Simulation summary

r2SCAN meta-GGA predicts that Al at the (11-23)[1-100] symmetric tilt grain boundary in hcp Ru (one solute atom per 0.83 nm²) (remark: not checked against measurements; the host has moments that may be an artifact) has a segregation energy to the free surface, referenced to a substitutional solute in bulk Ru, most favourable site on either fracture surface (negative favours segregation) of -1.41 eV.